When an O atom (bonded to 3 In and 1 Ga at 1.94 to 2.46 Å) in amorphous In-Ga-Zn oxide (In:Ga:Zn = 1:2:1) (defect-free, quenched sample 4) is calculated with r2SCAN with semicore states (remark: such values missed their lab check; a learned potential made the glass), the nuclear quadrupole coupling constant C_Q of ¹⁷O is 2.64 MHz.

We ran rev-vdW-DF2//r2SCAN+rVV10 on the etch step (*O)SiF3 + PF5(g) → *OPF4 + SiF4(g) (PF5 breaking the last Si-O back bond; once the site has reacted with 1 HF) on α-quartz SiO$_{2}$(0001) with a silanol number of 9.7 OH/nm² (all geminal) (lateral cell size: 1.44 nm²) (remark: not checked against measurements) and found that its E$_{ads}$ of the reactant (negative if bound) is -0.19 eV and its reaction energy from separated reactants to separated products at the most favorable site found is 0.15 eV.